Calculated properties

Formula & Symmetry & Method & Remark & Energy of mixing from PbSn2Te3 and PbSn2Se3 in the Immm structure [meV/atom] \\
\hline
Pb₂Se₃Sn₄Te₃ & No. 12 & WC & doubtful: it includes the strain energy of another functional's geometry & 16.04 \\